Calculations on tetragonal Pd$_5$Mg$_2$P$_2$ in P4/mmm (partner: Cu(001), face: (0 0 1)) with a learned potential, on a structure that it relaxed and DFT didn't yield a work of adhesion to Cu(001) by a learned potential, on a structure that it relaxed and DFT didn't of 2.54 J/m² and a wetting ratio with Cu(001) by a learned potential, on a structure that it relaxed and DFT didn't of 0.67. With a learned potential, on a structure that it relaxed and DFT didn't, we obtain for Mg2Pd8P in P4/mmm (partner: Cu(001), face: (0 0 1)) a work of adhesion to Cu(001) by a learned potential, on a structure that it relaxed and DFT didn't of 3.58 J/m² and a wetting ratio with Cu(001) by a learned potential, on a structure that it relaxed and DFT didn't of 0.94.